Simulation summary

With GGA-PBE, we obtain for B20 ruthenium monosilicide (+3% axial strain along [111] at fixed cross-section) a ⟨d_NN⟩ of 2.402 Å, a shortest bond length from Ru to its first coordination sphere of 2.393 Å and a longest Ru bond length in the first coordination shell of 2.974 Å. Calculations on LiCdBi in F-43m (with the lattice vectors of LiMgBi) with GGA-PBEsol yield a ⟨d_NN⟩ of 2.925 Å and an average distance from the Cd site to its 4 nearest neighbors of 2.925 Å. With GGA-PBEsol, we obtain for GaAlAsSb in P3m1 (with the lattice vectors of GaAlPSb) a ⟨d_NN⟩ of 2.472 Å and an average distance from the As site to its 4 nearest neighbors of 2.461 Å. With GGA-PBEsol, we obtain for orthorhombic lanthanum scandate in Pnma (+3% axial strain along [001] at fixed cross-section) a ⟨d_NN⟩ of 2.170 Å, a shortest bond length from La to its first coordination sphere of 2.404 Å and a longest La bond length in the first coordination shell of 2.908 Å. Calculations on chromium mononitride (CrN) in P6_3/mmc (with the lattice vectors of MoN) with LDA (remark: doubtful) yield a ⟨d_NN⟩ of 2.133 Å and an average distance from the Cr site to its 6 nearest neighbors of 2.143 Å. With GGA-PBE, we obtain for Ba2AlTaO6 in P4/mmm (on the lattice of Sr2AlTaO6) a ⟨d_NN⟩ of 2.113 Å and an average distance from the Ba site to its 12 nearest neighbors of 2.802 Å. With GGA-PBE, we obtain for MnRu3 in Cmmm (with the lattice vectors of MnFe3) a ⟨d_NN⟩ of 2.386 Å and an average distance from the Ru site to its 8 nearest neighbors of 2.460 Å. With GGA-PBEsol, we obtain for Zn2Ga3AlO8 in R-3m ((0001) plane strained biaxially by +1.5%, remaining dimensions unchanged) a ⟨d_NN⟩ of 1.968 Å, a shortest bond length from Zn to its first coordination sphere of 1.975 Å and a longest Zn bond length in the first coordination shell of 2.001 Å.